First-principles data

HSE06 run on O vacancy with extra H and F, near the a-Al2O3/a-InGaZnO4 interface, 0.2 Å from interface 1 on the amorphous InGaZnO4 side (remark: one site in one model; a lower structure may be missing; not checked against measurements) finished: E_pass (H2 and F2 molecular references, < 0 if exothermic) at E_F = E_midgap of amorphous InGaZnO4 = -4.84 eV, passivation reaction energy (negative if exothermic) from HF (Fermi level at mid-gap of amorphous InGaZnO4) = -1.93 eV